DFT (PBE) run on Ti₂NbN₃ (titanium niobium nitride) in C2/m, (100) face, 6.5 Å film finished: vacuum work function = 2.72 eV
PBE+D4 run on SrCaSbI in P4/mmm, (110) face, 6.6 Å film finished: E_surf = 0.36 J/m²
vdW-DF2 run on M'-yttrium tantalate, (010) face, 5.4 Å film (remark: doubtful: it includes the strain energy of another functional's geometry) finished: E_surf = 0.68 J/m²
DFT (PBE) run on InGa3AlAs5 in Cm, neutral Ga vacancy (site 3 of 3), 30-atom cell, from the pure elements (remark: doubtful) finished: defect formation enthalpy ΔH_f = 3.19 eV
PET-OMat-S (machine-learned potential) run on Ti-Nb-Ru-Al compound TiNbRu₄Al₂ in R-3m, (10-10) face, 5.0 Å film finished: E_surf = 2.62 J/m²
r2SCAN meta-GGA run on FeCoB₂ (iron cobalt boride) in Amm2 finished: magnetic moment per atom = 0.28 Bohr magnetons per atom
PBE+rVV10L run on Na3AgF4 in Pm-3m finished: computed band gap E_g = 1.11 eV
MACE-MPA-0 (machine-learned potential) run on Co₂HfSi₂ (cobalt hafnium silicide) in I4/mmm, (100) face, 5.5 Å film finished: E_surf = 2.42 J/m²
PET-MAD-S 1.6+D3(BJ) (machine-learned potential) run on BaSr₃F₈ (barium strontium fluoride) in Pm-3m finished: mean atomic volume = 16.9 Å3/atom
DFT (PBE) run on TaWS2Se2 in Pm (remark: doubtful: it includes the strain energy of another functional's geometry) finished: ΔH_f = -0.77 eV atom⁻¹
r2SCAN+D3(BJ)-ATM run on antiferrodistortive STO, (100) face, 5.6 Å film finished: E_surf = 1.24 J/m²
HSE06@PBE run on hafnium oxysulfide in P2₁3, (001) face, 11.3 Å film finished: ionization potential (IP) = 5.74 eV
r2SCAN meta-GGA run on Ag-In compound AgIn in C2/m, (100) face, 11.9 Å film (remark: doubtful: the cells may differ in a second way, such as a distortion that only some of them made, so their differences needn't come from the stated change) finished: E_surf = 0.60 J/m²
SCAN run on hexagonal-diamond germanium in P6₃/mmc, (11-20) face, 16.2 Å film, hydrogen-capped finished: computed band gap E_g = 0.69 eV
DFT (PBEsol) run on zirconium pentatelluride, neutral V_Te (next to 1 Te and 2 Zr) in a sheet, 36-atom cell, Zr-rich (remark: doubtful: it includes the strain energy of another functional's geometry) finished: defect formation enthalpy ΔH_f = 0.40 eV
DFT (PBE) run on Sn₂SiGe₇C₁₀ in C2 finished: ΔH_f = 0.43 eV atom⁻¹
DFT (PBE) run on FeSi-type osmium monosilicide, (001) face, 9.6 Å film finished: vacuum work function = 4.86 eV
DFT (PBE) run on ScCu2InO4 in P-3m1 finished: ΔH_f = -1.73 eV atom⁻¹
PET-OMAD-S (machine-learned potential) run on Li-Cd-Pt-Sn compound LiCdPtSn in F-43m finished: mean atomic volume = 17.1 Å3/atom
DFT (PBEsol) run on Rb₄HCl₃ in P4/mmm, (110) face, 9.7 Å film finished: E_surf = 0.11 J/m²
DFT (PBEsol) run on lanthanum aluminum germanide in I4₁md, neutral Al_Ge, 30-atom cell finished: electronic density of states near the Fermi level (within about 0.4 eV) = 0.303 states/eV per atom
r2SCAN+rVV10 run on HfZrN₂I₂ in R3m, freestanding sheet, 2 layers finished: computed smallest direct gap = 2.239 eV
DFT (PBEsol) run on MoGeSi in I4mm, Ta_Mo, 1 in 9 finished: ΔE_sub = 0.22 eV
r2SCAN0 run on GaAl2BN4 in Pm finished: computed largest spacing between adjacent energy levels near the Fermi level = 4.448 eV, computed electronic gap between occupied and empty levels = 4.448 eV